Calculated properties

[PBEsol] LaSn2 (Fd-3m, #227): calculated band gap = 0.00 eV
[r2SCAN] Li2SnGeSe3S (Cm, #8): calculated band gap = 1.82 eV
[mBEEF] Mg4ZnS4Te (I-4, #82): heat of formation = -1.33 eV per atom
[optPBE-vdW] VMo2NbC4 (Cmmm) (remark: doubtful: it includes the strain energy of another functional's geometry): heat of formation = -0.25 eV per atom